Calculated properties

At the RPBE level, cubic SrRh2 [Fd-3m] shows a lowest optical phonon at the zone centre (negative if imaginary) of 80.99 cm⁻¹. At the PBE level, δ-TaNi3 (uniaxial strain ∥ [010]: -2.4%) shows a density of states within about 0.2 eV of the Fermi level of 0.605 states/eV per atom, an energy relative to the unstrained cell of 7.345 meV/atom and a uniaxial stress, positive in tension of -8.084 GPa. At the PBEsol level, monoclinic GaSc3AlN5 [Cm] shows a mean electron effective mass of 0.36 m_e. According to r2SCAN, orthorhombic Ag2Cu2In3Sn [Pmm2] has a calculated band gap of 0.00 eV. According to PBEsol, rhombohedral AuScO2 [R-3m] has a density of 8.363 g/cm³, a mean distance to the nearest neighbour of 2.049 Å, a lattice constant a of 3.221 Å, a lattice constant c of 18.16 Å and a mean distance from the Sc site to its 6 nearest neighbours of 2.110 Å. According to PBE+D3(BJ), 2H-GaS has a lowest optical phonon at the zone centre (negative if imaginary) of 20.57 cm⁻¹. According to SevenNet-0 (machine-learned potential), orthorhombic Sn2HfTiO6 [Pmm2] has a formation energy of -2.44 eV/atom. According to PBEsol, a sheet of Sn3S4Se2 has a formation energy of -0.39 eV/atom. At the PBEsol level, GaN ((0001) biaxial strain, ε = +1.5%) shows an energy relative to the unstrained cell of 6.471 meV/atom and a mean in-plane stress, positive in tension of 6.081 GPa. At the PET-OMat-S (machine-learned potential) level, hexagonal ordered Ta0.5Nb0.5N [P-6m2] (uniaxially strained by +4.5% along [11-20], zero transverse strain) shows an energy relative to the unstrained cell of 38.44 meV/atom and a uniaxial stress, positive in tension of 23.66 GPa. According to SevenNet-0 (machine-learned potential), Ni [Fm-3m] has a shear modulus (Hill average) of 83.35 GPa, a Young's modulus (Hill average) of 222.6 GPa, an elastic constant C11 of 292.4 GPa, an elastic constant C12 of 191.7 GPa and an elastic constant C44 of 116.9 GPa. Experimentally, Ni (Fm-3m) has a shear modulus of 78.5 GPa (fcc), a Young's modulus of 210 GPa (approximate), a C11 of 245 GPa (single crystal, 300 K), a C12 of 147.3 GPa (cubic, single crystal, 298 K) and a C44 of 124.7 GPa (fcc). According to r2SCAN, cubic BaSrZr2O6 [Fm-3m] has a calculated smallest direct gap of 3.892 eV.